First-principles data

* tetragonal Au5Ag4(100) surface (I4/mmm, no. 139), slab thickness = 17.3 Å: r²SCAN+D4 work function φ 4.70 eV
* triclinic La2Y3ScTe6 (P-1, no. 2), La(Y)× defect (site 1 of 2), 36-atom simulation cell, with respect to the elemental phases: DFT (r2SCAN) formation enthalpy -0.62 eV
* tetragonal MgZr2Ir3 (P4/mmm, no. 123), Pt(Ir) defect (next to 6 Ir, 4 Mg and 4 Zr), 1 of 12 replaced: DFT (r2SCAN) density of states N(E) averaged over approximately EF ± 0.4 eV 0.489 states/eV per atom
* orthorhombic W2STe3 (Pmn21, no. 31), Cl(S) defect, 1 of 4 replaced: hybrid DFT (HSE06) (remark: doubtful: it includes the strain energy of another functional's geometry) substitution energy E_sub 1.72 eV
* monoclinic Na2YScSe4 (P2/m, no. 10), S(Se) defect (next to 3 Na, 2 Sc and 1 Y), doped with 6.25% sulfur: hybrid DFT (HSE06) computed max. energy gap near EF 2.425 eV, computed HOMO-LUMO energy gap ΔEHL 2.425 eV
* TaPt (P4/nmm), neutral Pt-on-Ta antisite, 32-atom cell, Pt-rich: DFT (PBEsol) formation enthalpy 0.14 eV
* Ruddlesden-Popper barium orthostannate(100) surface (I4/mmm, no. 139), slab thickness = 4.2 Å: DFT (PBEsol) surface energy 0.77 J/m2
* orthorhombic Zr3TaSi2(110) surface (Fmm2, no. 42), slab thickness = 11.3 Å: hybrid DFT (HSE06) computed electronic band gap 0.00 eV
* triclinic SnGe7SeTe7 (P1, no. 1), Vac(Ge)× defect (site 4 of 7), 32-atom simulation cell, with respect to the elemental phases: hybrid DFT (HSE06) (remark: doubtful: it includes the strain energy of another functional's geometry) formation enthalpy 0.01 eV
* tetragonal MoPt4(110) surface (I4/mmm, no. 139), slab thickness = 5.8 Å: DFT (r2SCAN) work function φ 5.25 eV
* rhombohedral TaMoS4 (R3m, no. 160), Vac(S)× defect (site 4 of 4), 24-atom simulation cell, with respect to the elemental phases: MS0 (remark: doubtful: it includes the strain energy of another functional's geometry) formation enthalpy 3.12 eV
* V5Pd7 (C2/m): optB88-vdW density of states N(E) averaged over approximately EF ± 0.4 eV 1.013 states/eV per atom